DFT results

Formula  Symmetry  System  Method  Result  observed
6H-SiC  P63mc  -0.5% biaxial strain in the (10-10) plane  MGGAC  computed smallest direct gap 3.873 eV  unstrained SiC (3C, F-43m): smallest direct gap 6.0 eV (298 K)
MgYPdCu  F-43m, No. 216  -  DFT-PBEsol  near-Fermi-level density of states (DOS, window half-width ≈ 0.2 eV) 0.618 states/eV per atom; mean carrier speed at the Fermi energy 5.912 10⁵ m/s; Hill shear modulus 22.94 GPa; E_VRH 63.25 GPa; elastic modulus C11 119.3 GPa; elastic modulus C12 70.69 GPa  -